{"compound": "Zr2CoPd3Ge3", "space_group": "Amm2, No. 38", "method": "PBEsol+DMFT", "largest lasting moment of a d shell in the paramagnet [μB]": 0.292, "largest instantaneous moment of a d shell [μB]": 1.444, "mass enhancement of the quasiparticles": 1.151}
{"compound": "Mn4FeAl5", "space_group": "P4/mmm, No. 123", "method": "PBEsol+DMFT", "largest lasting moment of a d shell in the paramagnet [μB]": 2.220, "largest instantaneous moment of a d shell [μB]": 2.738}
{"compound": "FeCo2Ni2", "space_group": "R3m, No. 160", "system": "(0001) biaxial strain, ε = -1.5%", "method": "PBEsol+DMFT", "largest lasting moment of a d shell in the paramagnet [μB]": 1.395, "largest instantaneous moment of a d shell [μB]": 2.206, "mass enhancement of the quasiparticles": 2.283}
{"compound": "MnFe5Ga4", "space_group": "P4/mmm, No. 123", "system": "sheared by +3.38% between the [100] and [001] axes", "method": "PBEsol+DMFT", "largest lasting moment of a d shell in the paramagnet [μB]": 2.207, "largest instantaneous moment of a d shell [μB]": 2.760}
{"compound": "Mg4RhNi2Ag", "space_group": "R-3m, No. 166", "method": "PBEsol+DMFT", "largest lasting moment of a d shell in the paramagnet [μB]": 0.090, "largest instantaneous moment of a d shell [μB]": 0.922, "mass enhancement of the quasiparticles": 1.216}
{"compound": "MnCo3Al2", "space_group": "Cmmm", "system": "at 8 GPa", "method": "PBEsol+DMFT", "largest lasting moment of a d shell in the paramagnet [μB]": 3.119, "largest instantaneous moment of a d shell [μB]": 3.365}
{"compound": "Ru2Pt7", "space_group": "P-31m, No. 162", "method": "PBEsol+DMFT", "largest lasting moment of a d shell in the paramagnet [μB]": 0.327, "largest instantaneous moment of a d shell [μB]": 1.635, "mass enhancement of the quasiparticles": 1.104}
{"compound": "Cr2TaNbC4", "space_group": "Imma, No. 74", "system": "Imma atomic arrangement with 46% mixed pairs", "method": "PBEsol+DMFT", "largest lasting moment of a d shell in the paramagnet [μB]": 1.225, "largest instantaneous moment of a d shell [μB]": 2.235, "mass enhancement of the quasiparticles": 2.599}